Q: What does HSE06 give for the Mo_{Al} defect in sapphire (Al2O3) (charge +1, spin 1, about C1 symmetry, nucleus: Mo with 6 O at 1.94 to 2.05 Å, part of the defect and with the most spin) (remark: transition-metal guests' couplings missed their lab check; the orbital term is left out, and may be large)?
A: The a_iso for molybdenum-95 is 89.8 MHz and the anisotropic ⁹⁵Mo hyperfine constant b (A∥ = a + 2b) is -13.5 MHz.

Q: What does r²SCAN on HSE06 geometries give for the (Ga_{In}–Mo_{In}) defect complex in c-In2O3 (charge +2, spin 1/2, on the In site with 6 O at a mean 2.19 Å and the In site with 6 O at a mean 2.19 Å, about C1 symmetry, nucleus: Mo with 6 O at 1.82 to 2.21 Å, part of the defect and with the most spin) (remark: transition-metal guests' couplings missed their lab check; the orbital term is left out, and may be large)?
A: The a_iso for molybdenum-95 is 86.1 MHz and the anisotropic ⁹⁵Mo hyperfine constant b (A∥ = a + 2b) is 31.8 MHz.